[PBEsol+U] cobalt titanate (CoTiO3) (R-3): magnetization M = 0.60 μB per atom
[HSE06] MnVSb2O8 (Cmmm) (remark: doubtful: it includes the strain energy of another functional's geometry): ΔEf = -1.77 eV atom⁻¹
[r²SCAN] Sc2Rh6B (Fm-3m), neutral B vacancy, 36-atom simulation cell: average outward breathing displacement of the defect's nearest neighbours = -0.095 Å, displacement d_max of the most displaced host atom = 0.095 Å
[PET-MAD-S 1.6 (machine-learned potential)] Ga2S5 (I4/m): ΔEf = -0.45 eV atom⁻¹
[HSE06] Ru2Co (P-3m1), substitutional Fe impurity at the Ru site, sublattice concentration 1/18: near-Fermi-level density of states (DOS, window half-width ≈ 0.4 eV) = 0.530 states/eV per atom, spin polarization near the Fermi level = 2.04 %, largest atomic spin magnetic moment = 3.481 μ_B
[PET-OMAD-S (machine-learned potential)] Sc2Pd2Ga (Immm), neutral Pd vacancy, 30 atoms per supercell, pure elements as reference: E_f = 2.15 eV
[HISS] K2MgH3F (Immm), (100) facet, 9.9 Å thick film: computed smallest valence-to-conduction band gap at the same k-point = 4.546 eV
[r²SCAN] WRhPt (I4mm), (110) facet, 5.8 Å thick film: near-Fermi-level density of states (DOS, window half-width ≈ 0.2 eV) = 0.881 states/eV per atom
[r²SCAN+SOC] Ti3InN (Cmmm), neutral N vacancy, 30 atoms per supercell, pure elements as reference (remark: doubtful: it includes the strain energy of another functional's geometry): E_f = 4.98 eV
[PBEsol] pyrite-type zinc peroxide, substitutional B impurity at the Zn site, sublattice concentration 1/8: computed E_LUMO − E_HOMO = 0.343 eV
[PBEsol] Nb13Au3 (Pmmm), neutral C at an interstitial site, Nb-rich environment, 32 atoms per supercell: E_f = 0.68 eV
[PBEsol] Ti4AuZnC2 (P-6m2): near-Fermi-level density of states (DOS, window half-width ≈ 0.4 eV) = 0.711 states/eV per atom
[MACE-MPA-0 (machine-learned potential)] gold (Au) (C2/m), Pt on a lattice site (site 2 of 2), sublattice concentration 1/27: ΔE_sub = 0.13 eV
[PBEsol] La9AlSn2 (P4/mmm), neutral Al-on-La antisite defect (site 1 of 4), 24-atom simulation cell: near-Fermi-level density of states (DOS, window half-width ≈ 0.4 eV) = 1.114 states/eV per atom
[PET-OMat-S (machine-learned potential)] Ba2HgAsSb (P21/m): softest optical mode frequency at q = 0 (negative if unstable) = 30.39 cm^-1
[optB88-vdW] ZnCu (Fd-3m): computed band-gap energy = 0.00 eV [measured: ZnCu (Pm-3m): band gap 0 eV (metallic, no gap)]
[HSE06] HfCr3 (C2/m), substitutional Ti impurity at the Hf site (16-fold site), sublattice concentration 1/9: ΔE_sub = -0.09 eV
[HSEsol] Sc3ZnAl3Ge2 (P31m), neutral Ge vacancy, 27-atom simulation cell: near-Fermi-level density of states (DOS, window half-width ≈ 0.4 eV) = 0.412 states/eV per atom
[LDA] ScNiZn4 (Pmma), substitutional Ta impurity at the Sc site, sublattice concentration 1/4: near-Fermi-level density of states (DOS, window half-width ≈ 0.4 eV) = 0.473 states/eV per atom
[r²SCAN+D3(BJ)] Sc2ZnN (Cmcm): V/N = 14.8 Å3/atom
[mBEEF] VRu3 (P6_3/mmc), (0001) facet, 4.2 Å thick film (remark: doubtful: it includes the strain energy of another functional's geometry): specific surface energy = 2.25 J/m2
[LDA] β-Nb2C (P-31m), Zr substituting for Nb, 1 in 18: near-Fermi-level density of states (DOS, window half-width ≈ 0.4 eV) = 0.551 states/eV per atom
[PET-OMAD-S (machine-learned potential)] BiAs7Se12 (Pm): highest Γ-point phonon frequency of the simulation cell = 255.1 cm^-1
[PBEsol] KNa2SbCl6 (R3), substitutional Pb impurity at the Na site (site 1 of 2), sublattice concentration 1/8: ΔE_sub = 3.30 eV
[HSEsol] Ge2SnClF7 (Cm): computed band-gap energy = 4.39 eV
[r²SCAN+rVV10] ordered FeSi3.5Ge0.5As1.5P2.5 (P1): optical transition energy (median) = 3.948 eV
[PBEsol] Co3Pt4Cu (P4/mmm): bulk modulus B = 244 GPa
[r²SCAN] Sc3Rh (Pnma): V/N = 21.3 Å3/atom
[GAM] ordered InTe0.625Se0.125S0.25, 2D form (remark: doubtful: it includes the strain energy of another functional's geometry): ΔEf = -0.24 eV atom⁻¹
[rVV10] ordered W0.25Mo0.75S0.5Se1.5 (Pmm2), substitutional vanadium impurity at the Mo site (site 2 of 3), sublattice concentration 1/6: ΔE_sub = -0.03 eV
[HISS] Zr3NiCu2Al3 (P-62m), (10-10) facet, 22.5 Å thick film: computed band-gap energy = 0.00 eV
[LDA] Zr5Te4 (I4/m): near-Fermi-level density of states (DOS, window half-width ≈ 0.2 eV) = 0.635 states/eV per atom